DFT results

HSE03 predicts that monoclinic HfNb2TiO8 (C2) has a max. atomic spin moment ms of 0.748 μ_B. PBEsol+SOC gives substitutional rhenium on the silicon site in hexagonal silica (SiO2) (P6_322) (doped with 25% rhenium) (remark: doubtful: differences from other cells or methods may come from unequal k-meshes, smearings or other settings) a max. atomic spin moment ms of 0.758 μ_B. HSE06 hybrid DFT gives Cs2Fe2I5Br (Cm) a max. atomic spin moment ms of 3.518 μ_B. HSE06 hybrid DFT predicts that the (0001) surface of CmCl3 (P63/m) (10.3 Å film) has a max. atomic spin moment ms of 6.784 μ_B. HSE06 hybrid DFT gives monoclinic CaMnF6 (C2/m) a max. atomic spin moment ms of 2.644 μ_B. r2SCAN meta-GGA gives a (100)-oriented surface of tetragonal CoPdNi2 (I-4m2) (5.4 Å thin film) a max. atomic spin moment ms of 2.179 μ_B. WC predicts that a (100)-oriented surface of tetragonal Ba2CrO3F (P4/nmm) (9.8 Å thin film) has a max. atomic spin moment ms of 2.799 μ_B. GGA-PBEsol predicts that a (001)-oriented surface of clinopyroxene manganese metagermanate (5.2 Å thin film) (remark: not the ground state; doubtful: two programs disagree under PBEsol) has a max. atomic spin moment ms of 3.976 μ_B.